Formula, Space group, System, Theory, Remark, Result
Mn3Ni2Si, Fd-3m, -, r2SCAN with spin–orbit coupling, -, mL(Mn) with spins along the a direction 0.012 μB; Mn orbital moment for magnetization along the b axis 0.013 μB
Na2Pt3In, R-3m, -, r2SCAN meta-GGA, -, principal EFG component Vzz at the Pt site -23.3 ×10²¹ V/m²; EFG asymmetry parameter η at the Pt site 0.09
Ca4MnTa3N8, R-3m, -, r2SCAN with spin–orbit coupling, -, manganese orbital moment m_orb for S ∥ c -0.001 μB; Mn orbital moment for magnetization along [210] -0.007 μB
spinel ZnRh2O4, -, "In replacing Zn, in the growth that favours it most", r2SCAN with HSE06 band edges, further charges may be stable, charge-state +1 formation energy (EF at the VB maximum) -0.53 eV
CaFe2Ga9, P6/mmm, -, r2SCAN meta-GGA, -, asymptotic Curie temperature -6.1 K
Yb3Si5/In2AsP(110) interface, -, -, r2SCAN meta-GGA, -, interface energy per unit area -0.36 J/m2
MgIrIn, P42/mmc, -, r2SCAN meta-GGA, -, absolute value of the nuclear quadrupole coupling constant of iridium 429 MHz; highest nuclear quadrupole resonance frequency of iridium 215 MHz
defect chalcopyrite ZnGa2Se4, I-4, "Mn replacing Zn, in the growth that favours it most", r2SCAN with HSE06 band edges, further charges may be stable, charge-state +2 formation energy (EF at the VB maximum) 0.46 eV; charge-state +1 formation energy (EF at the VB maximum) 0.11 eV; charge-state 0 formation energy (EF at the VB maximum) 0.01 eV